DFT results

rhombohedral TiInTl2Cl6 [R-3], platinum replacing titanium, 1/4 substitution; GGA-PBEsol (remark: doubtful); net spin magnetization integrated over the cell: 1.908 Bohr magnetons
tetragonal In2Pd5Sc [I4/mmm]; r²SCAN; density of states within about 0.4 eV of the Fermi energy: 0.308 states/eV per atom
La2Ir3CuAl4 [C222], Zn substituting for Al (site 2 of 3), 1 in 12; GGA-PBEsol; unit cell dimension a: 5.920 Å; b lattice parameter: 5.931 Å; c: 10.50 Å; average distance from the dopant site to its 4 nearest neighbors: 2.583 Å; ΔV_atom/V_atom: -0.197 %
tetragonal CoTa2Ti2 [I4/mmm], neutral cobalt-on-tantalum antisite defect, 25-atom cell, μ_i = μ_i(pure element); optB86b-vdW (remark: doubtful: it includes the strain energy of another functional's geometry); E_form: -0.80 eV
tetragonal ScY4Sb5 [I4/m]; r²SCAN; computed energy band gap: 0.00 eV
trigonal CdPb2Te3 [P-3m1], neutral tellurium-site vacancy (next to 3 Cd and 3 Pb), 24-atom cell, μ_i = μ_i(pure element); PET-OMat-S (machine-learned potential); E_form: 1.49 eV
monoclinic CdAg2SiS3Te [Cm], (010)-oriented surface, 11.8 Å slab; HSE; ionisation energy: 6.30 eV
SrIn2I4 [C2/m], (100) surface, 18.2 Å film; r²SCAN; ionisation energy: 5.81 eV
B2 zirconium cobalt; MVS (remark: not the ground state); density of states within about 0.2 eV of the Fermi energy: 0.597 states/eV per atom; mean carrier speed at the Fermi energy: 4.805 10⁵ m/s; spin polarization P close to the Fermi level: 67.42 %; maximum local spin moment: 1.479 Bohr magnetons
FePtCu [Imm2]; LDA; computed energy band gap: 0.00 eV
orthorhombic AlGa2Ru3 [Cmmm], (100)-oriented surface, 8.4 Å slab; r²SCAN+SOC (remark: doubtful: it includes the strain energy of another functional's geometry); E_surf: 2.09 J m-2
triclinic ordered Zr0.5Ti0.5Si2 [P-1], (010)-oriented surface, 15.1 Å slab; HSE; computed energy band gap: 0.00 eV